DFT results

W(110) with 3.5 Cl per nm² on its terrace, etch step *WCl3 + *Cl → WCl4(g) (the W is an adatom, and takes Cl from the terrace), 1.13 nm² cell by r²SCAN+rVV10 (remark: not checked against measurements; a higher saddle may lie on the way; the open-shell product is less sure) => overall barrier (largest rise from any state to a later one, desorption included) 6.06 eV
gas-phase reaction SbH → Sb + H by CCSD(T)//PBE0-D3(BJ) => bond dissociation enthalpy at 298 K 238.8 kJ/mol
gas-phase reaction Ga(NMe2)2(OH) → Ga(NMe2)(OH) + NMe2 by ωB97M(2)//PBE0-D3(BJ) (remark: not checked against measurements) => bond dissociation enthalpy at 298 K 307.0 kJ/mol
bond-breaking step that turns adsorbed CoH(PF3)2 into adsorbed Co(PF3)2 plus hydrogen adatom on Al/Co-terminated CoAl(110) by rev-vdW-DF2 (remark: the saddle has no imaginary mode on a rigid slab) => Co-H distance in the transition state (breaking bond) 2.25 Å, net Bader charge on the adsorbate in the transition state -1.19 e, zero-point correction to the forward barrier -0.05 eV
monoclinic HfO2, point defect Si_Hf, charge -1, C1 symmetry, local vibrational mode: the 2nd highest of 2, mainly a stretch of O-Si by PBEsol at r²SCAN's lattice (remark: its lab check passed, but had no case like this; may lie within the host's longitudinal optical band) => harmonic wavenumber 794 cm-1
wurtzite ZnO (space group P63mc), interstitial Hf, in the lowest form on its migration path by HSE06 (remark: not checked against measurements) => lowest principal value of the elastic dipole (positive if it expands the crystal) (charge +4, Fermi level at the valence band top) 20.5 eV, middle principal value of the elastic dipole (positive if it expands the crystal) (charge +4, Fermi level at the valence band top) 30.2 eV, highest principal value of the elastic dipole (positive if it expands the crystal) (charge +4, Fermi level at the valence band top) 32.4 eV
monoclinic HfZrO4 (space group Pc), point defect Mg_Hf, polar orthorhombic phase, Hf and Zr in alternate (001) planes, charge -1, spin 1/2, about C1 symmetry, nucleus: Hf with 7 O at 2.03 to 2.26 Å, 2.26 Å from the atom with the most spin by PBEsol on HSE06 geometries => net spin on the atom (in its Voronoi cell) -0.010 electrons
COH* → OH* + C* on Si-terminated NiSi2(111) by RPBE//rev-vdW-DF2 (remark: not checked against measurements) => reaction energy (each species adsorbed separately) -0.87 eV
surface reaction CH2C(C)C(CH2)CH2_ads → CH2C(C)C(CH)CH2_ads + H_ads on single-crystal Ru(10-15) by r²SCAN+rVV10//rev-vdW-DF2 (remark: not checked against measurements) => reaction energy (each species adsorbed separately) -0.27 eV
4H-SiC (space group P63mc), Si on C's site next to interstitial H, 4H polytype, charge +1, Cs symmetry, local vibrational mode: the 3rd highest of 3, mostly of atoms other than the defect's H, in a phonon gap by HSE06 at r²SCAN's lattice (remark: its lab check passed, but had no case like this) => harmonic wavenumber 688 cm-1
amorphous Al2O3 surface with an OH density of 7.2 nm⁻², MoO2Cl2 adsorbed on a full inhibitor layer of (diethylamino)trimethylsilane (bound by SiMe3(NEt2) + H* → SiC3H9* + C4H11N; 2.7 per nm²), 1.11 nm² cell, gas at 10 Pa by transition-state theory on optB88-vdW//r²SCAN+rVV10 (remark: not checked against measurements; one patch of a glass that a learned potential made; the slab has a lower form; with estimated vibrations) => log10 of the equilibrium fractional coverage by the intact molecule, ignoring reactions (400 °C) -9.4
orthorhombic TiSi (space group Pnma), off-center substitutional F at the Si site by RPBE (remark: not checked against measurements) => formation energy relative to that of F's most stable site (extreme Ti-rich limit, where a native defect costs no energy) 0.00 eV, formation energy relative to that of F's most stable site (extreme Si-rich limit, where a native defect costs no energy) 1.27 eV, formation energy relative to that of F's most stable site (chemical potentials midway between their two extremes) 0.00 eV
low-density non-crystalline InGaZnO4 (mass density 5.24 g/cm³), Zn atom (neighbours O at 1.84, 1.91 and 1.99 Å; nearest metal Ga at 2.73 Å; 2.75 Å from the defect) at an O vacancy (charge +2; the missing O was bonded to 2 Ga and 1 Zn; nearest metals Zn at 2.8 Å, Ga at 3.0 Å, Ga at 3.1 Å, Ga at 3.1 Å and Zn at 3.1 Å) by r²SCAN ΔSCF (remark: not checked against measurements; a learned potential made the glass; includes a lasting rearrangement of the glass; without the cell's charged background, about 0.2 eV higher per unit of positive charge) => core-level Zn 2p binding-energy shift (relative to its element's mean in the defect-free film) 1.17 eV
gas-phase ligand exchange Cu(iPr-amd) + BH3 → CuH + BH2N(C(CH3)(NCH(CH3)2))(CH(CH3)2), iPr-amd: N,N'-diisopropylacetamidinate by transition-state theory with Eckart tunneling on ωB97M-V//ωB97X-D3(BJ) (remark: not checked against measurements; in ωB97M-V at 300 °C it's limited by collisions, so only an upper bound; overstated, as the saddle lies below the reactants; the pair may be trapped as a complex) => log10 of the reaction probability per collision (100 °C, high-pressure limit) 0.0, log10 of the reaction probability per collision (200 °C, high-pressure limit) 0.0, log10 of the reaction probability per collision (300 °C, high-pressure limit) 0.0, log10 of the reaction probability per collision (400 °C, high-pressure limit) 0.0
the aqueous cleavage of the Sn-O bond of Sn(OH)3-OZn(OH)(H2O)2 (a cluster model of an oxide of In, Ga, Zn or Sn, such as IGZO or ITO) by acid hydrolysis with H3O⁺, 3 further explicit waters, etchant at 1 mol/L, hydrolysis by LC-ωPBE-D3(BJ)/SMD//B3LYP-D4 (remark: this method missed its lab check; includes the metal's uptake of water; the metal may hold too few waters; forms with a further bridge, which can be much lower, were left out) => Gibbs energy of the reactant complex relative to the separated reactants (25 °C) -109.1 kJ/mol, Gibbs energy of the transition state relative to the separated reactants (Sn-O breaks, 25 °C) -36.0 kJ/mol, Gibbs energy of the product complex relative to the separated reactants (25 °C) -86.8 kJ/mol
LuNiC2 (space group Amm2) by HSE06 (remark: not checked against measurements; the lattice has imaginary phonons at 295 K in one or more functionals) => ballistic conductance per area (across the (111) plane) 0.429 ×10¹⁵ S/m², ballistic conductance per area (mean over all planes) 0.346 ×10¹⁵ S/m²
amorphous Ta2O5 surface with an OH density of 4.7 nm⁻², tricarbonyl(trimethylenemethane)ruthenium adsorbed on a full inhibitor layer of (dimethylamino)trimethylsilane (bound by SiMe3(NMe2) + H* → SiC3H9* + C2H7N; 3.9 per nm²), 1.27 nm² cell, gas at 10 Pa by transition-state theory on ωB97M-V//r²SCAN+rVV10 (remark: not checked against measurements; one patch of a glass that a learned potential made; the slab has a lower form; with estimated vibrations) => log10 of the equilibrium fractional coverage by the intact molecule, ignoring reactions (250 °C) -8.5
atomic fluorine (one atom) on a freestanding monolayer h-BN nanosheet with a single B-site vacancy by RPBE-D3(0) on r²SCAN+rVV10 geometries (remark: r2SCAN+rVV10 missed the one such barrier measured; only between two bound sites, not for getting free; leaving the opening costs more; partly strain, at r2SCAN+rVV10's lattice constant) => barrier to pass through the sheet from where it lands 1.07 eV
gaseous ZnMe(nBu), name: butyl(methyl)zinc by ωB97M-V without VV10//ωB97X-D3(BJ) (remark: not checked against measurements) => mean static electronic polarizability 13.5 Å³
near-interfacial V_O defect with one Cl atom added, a-Al2O3 on a-InGaZnO4, 0.6 Å into the amorphous Al2O3 from interface 1 by r2SCAN (remark: one site in one model; shallow levels aren't counted) => stable charge across the gap of amorphous InGaZnO4 1 e
gas-phase formation of PtHF5 and BH2F from PtF6 and BH3 via ligand exchange by PW6B95-D3(BJ)//ωB97X-D3(BJ) (remark: not checked against measurements; a species has a lower, rearranged form; strong spin-orbit coupling is left out) => reaction enthalpy at 298 K -254.6 kJ/mol
gaseous AlMe(iBu), name: isobutyl(methyl)aluminium by ωB97M-V//ωB97X-D3(BJ) => adiabatic ionization energy 5.62 eV
MeNH2 adsorbed on bare Ir(111), coverage 0.98 per nm², intact by r²SCAN+rVV10 (remark: this method missed its lab check) => adsorption energy (negative if bound) -1.66 eV
gaseous SnCl2(NH2)2, name: diamidodichlorotin by ωB97M-V//ωB97X-D3(BJ) => Sn 5s share of the extra electron's orbital in the relaxed anion 28 %, Cl 3p share of the extra electron's orbital in the relaxed anion 23 %, Sn 5p share of the extra electron's orbital in the relaxed anion 23 %, N 2p share of the extra electron's orbital in the relaxed anion 21 %, share of the extra electron's orbital in the relaxed anion that lies outside the free atoms' occupied shells 5 %, root-mean-square radius of the extra electron's orbital in the relaxed anion 2.2 Å
H-covered Si(001)-2×1, reaction GaCH3(g) + H* → GaH(CH3)* (insertion in a surface bond) at a surface Ge atom next to Si, 2.36 nm² cell by r²SCAN+rVV10 => change in the cell's outward dipole (at the transition state, from the surface before the step) 0.19 e Å, Hirshfeld charge of the reacting Ge atom (at the transition state) -0.01 e, Hirshfeld charge of the reacting H atom (at the transition state) -0.07 e, Hirshfeld charge of the reacting Ga atom (at the transition state) 0.25 e, change in the cell's outward dipole (with the products adsorbed, from the surface before the step) 0.13 e Å
amorphous 10:1:1 indium-gallium-zinc oxide, In atom (neighbours O at 2.06, 2.12, 2.21, 2.24, 2.24 and 2.63 Å; nearest metal In at 3.23 Å; 2.68 Å from the defect) at interstitial H (charge +1; as a hydroxyl; nearest metals In at 2.7 Å, In at 2.7 Å, In at 2.8 Å, In at 2.8 Å and In at 2.9 Å) by HSE06 ΔSCF on r²SCAN geometries (remark: not checked against measurements; a learned potential made the glass; without the cell's charged background, about 0.2 eV higher per unit of positive charge) => core-level In 3d binding-energy shift (relative to its element's mean in the defect-free film) 0.39 eV
Al0.75Sc0.25N:Zr with compensating cation vacancies, layered hexagonal with the layers fixed flat, cation-site fractions 18.8% Zr and 6.25% vacant, stress-free, one quasi-random Al24Sc12Zr9N48 cell by r²SCAN+rVV10 => effective coordination number of Al 4.1, mean bond length of Al 1.957 Å, effective coordination number of Zr 4.7, mean bond length of Zr 2.108 Å, effective coordination number of Sc 4.7, mean bond length of Sc 2.118 Å
the gas-phase dissociation TaF4Cl → TaF4 + Cl by PBE0-D3(BJ)//ωB97X-D3(BJ) (remark: not checked against measurements) => bond dissociation energy at 0 K 4.25 eV
an isolated pair of neutral He and Sc atoms, lowest electronic state found by scalar-relativistic r²SCAN => highest occupied orbital energy (0.25 Å apart) -3.46 eV, highest occupied orbital energy (0.3 Å apart) -3.51 eV, highest occupied orbital energy (0.35 Å apart) -3.49 eV, highest occupied orbital energy (0.4 Å apart) -3.53 eV, highest occupied orbital energy (0.45 Å apart) -3.54 eV, highest occupied orbital energy (0.5 Å apart) -3.35 eV
amorphous MoO3 surface bearing 4.1 OH groups per square nanometer, a model of the native oxide on Mo metal, MoO2Cl2 adsorbed on a full inhibitor layer of butylphosphonic acid (bound by BuPO3H2 + OH* → PC4H10O3* + H2O; 3.4 per nm²), less one molecule per cell,, 1.46 nm² cell by transition-state theory on r²SCAN+rVV10 (remark: not checked against measurements; one patch of a glass that a learned potential made; the reference layer relaxed to a lower form; with estimated vibrations) => log10 of the rate constant of molecular desorption in s⁻¹ (250 °C) 11.8
Si(100)-(2×1), with one H on each dimer atom, surface Si atom (bonded to 3 Si, and to In of the adsorbate; level with the adsorbate-free surface's top heavy atom) beside the adsorbed product of the step Si-H* + InMe3 → Si-InMe2* + CH4, coverage 0.85 per nm² by PBEsol ΔSCF on r²SCAN+rVV10 geometries (remark: its lab check passed, but had no case like this; the product may have lower forms) => core-level Si 2p3/2 binding energy (from the vacuum level of the adsorbate-free surface, calibrated to one measured line) 103.89 eV, core-level Si 2p3/2 binding-energy shift (relative to the substrate's own line) -0.10 eV
aqueous half-reaction [Cu(C2H4NO2)2(H2O)] + e⁻ ⇌ [Cu(C2H4NO2)2]⁻ + H2O, ligand, in any protonation state: glycinate by LC-ωPBE-D3(BJ)/SMD//B3LYP-D4 with no outer waters and a literature proton hydration energy (remark: the same calculation in ωB97M-V/SMD missed its lab check; the method's mean absolute error on like measurements is 0.44 V) => standard reduction potential vs SHE -0.28 V